First-principles data

formula & system & functional & remark & solute segregation energy to the lowest-energy site from a substitutional site in bulk Ru (negative if bound) [eV] \\
\hline
Zr at the [0001] Σ13 (31$\bar{4}$0) symmetric tilt grain boundary in hcp Ru & areal solute density 1/0.83 nm⁻² & RPBE & the same calculation in r2SCAN missed its lab check & -1.70 \\